Computed values

Q: What does DFT-PBE give for TaNbGeSe [P1]?
A: The formation energy per atom is -0.43 eV/atom.